With r²SCAN, we obtain for Ca4RuAg in C2/c a Ca–Ru nearest-neighbor distance of 2.87 Å and a Ca–Ag nearest-neighbor distance of 3.14 Å.

With r²SCAN+rVV10 shifted to the HSE06 gap, we obtain for monoclinic CdSrRbCl5 in #15 a refractive index (589 nm, nearly ⊥ bc plane) of 1.62, a n_b(589 nm) of 1.64 and a RI at 589 nm (7° from the c axis) of 1.65.

With r²SCAN, we obtain for γ-Li3PS4 a bulk/shear modulus ratio of 2.30, a longitudinal speed of sound of 5.29 km s⁻¹, a transverse acoustic velocity of 2.78 km s⁻¹, an average acoustic velocity of 3.11 km s⁻¹, a Debye temp. of 343 K and a minimum lattice thermal conductivity κ_min of 0.83 W/m·K.

With r²SCAN+U, we obtain for double perovskite CrFeLa2O6 in #14 an E_hull of 9 meV atom⁻¹ and a mass per unit volume of 6.65 g/cm^3.

Calculations on orthorhombic CdBaK2P2 in #26 with r²SCAN+rVV10 shifted to the HSE06 gap yield an index of refraction along a at a wavelength of 589 nm of 3.44, a n_b(589 nm) of 3.13 and an index of refraction along c at a wavelength of 589 nm of 3.17.

With r²SCAN, we obtain for tetragonal AlVRh2 in #123 a ΔE_f of -0.78 eV atom⁻¹.

With r²SCAN, we obtain for cubic InNi4Mg in #216 a L* value of 85, a CIE a* of -2, a b* (CIELAB color) of 12 and a CIELAB chroma C* of 12.

Calculations on tetragonal Rh6ZrSc in #123 with r²SCAN yield an elastic modulus c11 of 381 GPa, an elastic modulus c12 of 101 GPa, an elastic modulus c13 of 171 GPa, an elastic modulus c33 of 309 GPa, an elastic modulus c44 of 140 GPa and an elastic modulus c66 of 70.2 GPa.

Calculations on triclinic ZrInNiS3 in #2 with r²SCAN yield a magnetic moment per atom of 0.17 μB per atom.

With r²SCAN, we obtain for Rh3Cu7 in C2/m a ratio of absorption cross-section to particle volume for a small sphere suspended in water at wavelengths of 400 to 700 nm of 15 μm²/μm³ and a ratio of absorption cross-section to particle volume for a small sphere suspended in water at wavelengths of 700 to 1350 nm of 3.5 μm²/μm³.

Calculations on tetragonal Cd2Mg2RbSb3 in #115 with HSE yield a theoretical E_g^dir of 0.98 eV, a theoretical band gap including spin-orbit coupling of 0.77 eV and a theoretical lowest direct bandgap including spin-orbit interaction of 0.80 eV.

Calculations on Heusler CrRu2Ge with r²SCAN yield a mean atoms-in-molecules (AIM) charge on Ru of -0.59 e, a mean atoms-in-molecules (AIM) charge on Cr of 0.95 e and a mean atoms-in-molecules (AIM) charge on Ge of 0.23 e.